Computed values

formula; symmetry; system; theory; electron affinity [eV]
ordered Ba0.75Sr0.25MoO4 (001) surface; P1; top layer Ba, then O and O, from the bulk band edges; hybrid DFT (HSE06); 1.01
Rb3NaTiO4; P21/c; (100) surface, ending in Rb over O, from the bulk band edges; hybrid DFT (HSE06); -0.77
PdMgO3 (10-14) surface; R3c; top layer O, then Mg, from the bulk band edges; hybrid DFT (HSE06); 4.48
Zr3Tl2OF12 (01-12) surface; R-3m; top layer 2 F, then Zr, F, TlF2 and 3 F, from the bulk band edges; DFT (r2SCAN); 3.43